Within ωB97X-D3(BJ), gaseous Sn(SiH3)4 (name: tetrakis(silyl)tin) is found to have a Hirshfeld charge q(Sn) of 0.08 e and a Hirshfeld charge on each silyl ligand of -0.02 e.